First-principles data

Q: What does PBE+U give for Ba₂MnB₂O₆ (space group R-3m)?
A: The formation energy per atom is -3.0 eV atom⁻¹.

Task: estimate the GGA-PBE result for RuAg (space group P-6m2).
Answer: formation energy per atom 0.6 eV atom⁻¹

Q: What does LAK give for WNbO₄ (space group P-42₁m) (remark: doubtful: it includes the strain energy of another functional's geometry)?
A: The formation energy per atom is -2.5 eV atom⁻¹.

Q: What does GGA-PBEsol give for Ba₂ZrTiO₆ (space group P4/mmm) (started as P4/mmm)?
A: The formation energy per atom is -3.3 eV atom⁻¹.

Q: What does rSCAN give for B2 PbTe (remark: doubtful: it includes the strain energy of another functional's geometry)?
A: The formation energy per atom is -0.2 eV atom⁻¹.
When PbTe (Fm-3m) is measured, the formation enthalpy is -70.7 kJ/mol (298 K).

Task: estimate the SevenNet-0+D3(BJ) (machine-learned potential) result for LiBiSn₂O₆ (space group P4/mmm).
Answer: formation energy per atom -1.5 eV atom⁻¹

Q: What does WC give for HfSi₃O₈ (space group C2) (remark: doubtful: it includes the strain energy of another functional's geometry)?
A: The formation energy per atom is -2.9 eV atom⁻¹.

Q: What does GGA-PBE give for Y₂Co₃Ge₅ (space group C2/c)?
A: The formation energy per atom is -0.6 eV atom⁻¹.

Q: What does GGA-PBEsol give for NiRu (space group P4/mmm)?
A: The formation energy per atom is 0.2 eV atom⁻¹.

Q: What does PET-OMat-S (machine-learned potential) give for Zr₃Ta₃In₄ (space group Amm2)?
A: The formation energy per atom is 0.1 eV atom⁻¹.

Task: estimate the PBE+D3(BJ) result for Re₂S₃Te (space group P3m1).
Answer: formation energy per atom -0.2 eV atom⁻¹

Task: estimate the GGA-PBE result for Ta₂PSbS₂ (space group Cm).
Answer: formation energy per atom -0.6 eV atom⁻¹